Computed values

At the HSE06-D3(BJ)//r²SCAN+rVV10 with a ωB97M-V cluster correction level, the etch step (*O)2(*SiH)SiF + HF(g) + H2O(g) → (*O)(*SiH)SiF2 + *OH + H2O(g) (HF breaking the Si-O back bond, with H2O as the proton's relay; O inserted in two of its back bonds) on hydrogen-passivated Si(100)-2×1 surface with one hydrogen atom on each dimer atom (in-plane cell area of 1.18 nm²) (remark: r2SCAN+rVV10 missed its lab check on barriers) shows a ΔE‡ relative to the adsorbed reactants of 0.77 eV, a barrier height relative to the separated reactants of 0.00 eV and an Ea,rev (from adsorbed products) of 0.77 eV.